Crystal & System & Method & Remark & Result \\
\hline
amorphous Ga-Zn-O with Ga:Zn = 1:1 & Ga atom (bonded to 4 O at 1.79 to 1.86 Å), defect-free, quenched sample 6 & HSE06 on r²SCAN geometries & such values missed their lab check; a learned potential made the glass & C_Q (e²qQ/h) of ⁷¹Ga -11.9 MHz \\
amorphous Ga-Zn-O with Ga:Zn = 2:1 & Ga atom (bonded to 5 O; to 4 O without the defect; 2.87 Å from the defect) at interstitial H (charge -1; as H on metal; nearest metals Zn at 1.6 Å, Ga at 1.9 Å, Ga at 2.9 Å, Ga at 2.9 Å and Ga at 3.0 Å) & HSE06 on r²SCAN geometries & such values missed their lab check; a learned potential made the glass; usually not the lowest form at this charge & C_Q (e²qQ/h) of ⁷¹Ga 11.8 MHz \\
amorphous In-Ga-O with In:Ga = 1:2 & Ga atom (neighbours O at 1.83, 1.85, 1.89 and 1.91 Å; nearest metal Ga at 3.04 Å; 3.76 Å from the defect) at an O vacancy (charge +2; the missing O was bonded to 1 In and 2 Ga; nearest metals In at 2.1 Å, Ga at 2.2 Å, Ga at 2.4 Å, Ga at 3.0 Å and Ga at 3.7 Å) & r²SCAN & such values missed their lab check; a learned potential made the glass; includes a lasting rearrangement of the glass & C_Q (e²qQ/h) of ⁷¹Ga 24.7 MHz; quadrupolar asymmetry 0.33 \\
amorphous In-Ga-O with In:Ga = 1:5 & Ga atom (bonded to 5 O; 2.41 Å from the defect) at an O vacancy (charge 0; the missing O was bonded to 4 Ga; nearest metals Ga at 1.5 Å, Ga at 2.0 Å, Ga at 2.3 Å, Ga at 2.4 Å and Ga at 3.3 Å) & HSE06 on r²SCAN geometries & such values missed their lab check; a learned potential made the glass & C_Q (e²qQ/h) of ⁷¹Ga -14.0 MHz \\
amorphous In-Ga-Zn oxide (In:Ga:Zn = 1:4:1) & Ga atom (bonded to 5 O; to 6 O without the defect; 2.46 Å from the defect) at an O vacancy holding one H (charge +1; as H on metal; the missing O was bonded to 1 In, 1 Ga and 2 Zn; nearest metals Zn at 1.9 Å, Zn at 1.9 Å, In at 2.2 Å, Ga at 2.5 Å and Ga at 3.6 Å) & HSE06 on r²SCAN geometries & such values missed their lab check; a learned potential made the glass; the sign means little, as η is near 1 & C_Q (e²qQ/h) of ⁷¹Ga -18.6 MHz \\
amorphous Ga-Zn-O with Ga:Zn = 5:1 & Ga atom (with a share of the trapped electrons; neighbours O at 1.87, 1.97 and 2.02 Å; nearest metal Ga at 2.54 Å; 1.38 Å from the defect) at an O vacancy holding one H (charge -1; as H on metal; the missing O was bonded to 2 Ga and 1 Zn; nearest metals Ga at 1.4 Å, Ga at 1.8 Å, Zn at 2.8 Å, Ga at 3.2 Å and Ga at 3.3 Å) & r²SCAN & such values missed their lab check; a learned potential made the glass; metals trap two of the electrons & C_Q (e²qQ/h) of ⁷¹Ga -25.1 MHz; quadrupolar asymmetry 0.64 \\
Ga2O3 (amorphous) & Ga atom (bonded to 4 O; 3.53 Å from the defect) (the higher in coupling of 2 such) at an O vacancy (charge +2; the missing O was bonded to 4 Ga; nearest metals Ga at 2.1 Å, Ga at 2.1 Å, Ga at 2.3 Å, Ga at 2.4 Å and Ga at 3.1 Å) & LAK on r²SCAN geometries & such values missed their lab check; a learned potential made the glass & C_Q (e²qQ/h) of ⁷¹Ga 16.4 MHz \\
amorphous Ga-Zn oxide (Ga:Zn = 1:2) & Ga atom (bonded to 4 O at 1.78 to 1.89 Å), defect-free, quenched sample 5 & HSE06 on r²SCAN geometries & such values missed their lab check; a learned potential made the glass & C_Q (e²qQ/h) of ⁷¹Ga 26.7 MHz \\
underdense amorphous InGaZnO4 of density 5.53 g/cm³ & Ga atom (bonded to 4 O; 2.82 Å from the defect) at interstitial H (charge +1; as a hydroxyl; nearest metals Ga at 2.3 Å, Zn at 2.3 Å, Zn at 2.7 Å, Ga at 2.8 Å and In at 3.0 Å) & r²SCAN & such values missed their lab check; a learned potential made the glass & C_Q (e²qQ/h) of ⁷¹Ga 15.4 MHz; quadrupolar asymmetry 0.41 \\
amorphous mixed oxide of indium, gallium and zinc in the atomic proportions 3:2:1 & Ga atom (neighbours O at 1.80, 1.81, 1.91 and 2.08 Å; nearest metal Ga at 3.08 Å; 2.22 Å from the defect) at an O vacancy (charge +2; the missing O was bonded to 1 In, 1 Ga and 1 Zn; nearest metals Ga at 2.2 Å, In at 2.5 Å, Zn at 2.6 Å, In at 3.1 Å and Ga at 3.5 Å) & LAK on r²SCAN geometries & such values missed their lab check; a learned potential made the glass & C_Q (e²qQ/h) of ⁷¹Ga 38.3 MHz; quadrupolar asymmetry 0.80 \\
amorphous mixed oxide of indium, gallium and zinc in the atomic proportions 1:3:2 & Ga atom (bonded to 4 O; 2.65 Å from the defect) at interstitial H (charge +1; as a hydroxyl; nearest metals Ga at 2.3 Å, Zn at 2.4 Å, Zn at 2.4 Å, Ga at 2.7 Å and Zn at 2.7 Å) & r²SCAN & such values missed their lab check; a learned potential made the glass & C_Q (e²qQ/h) of ⁷¹Ga -18.4 MHz; quadrupolar asymmetry 0.43 \\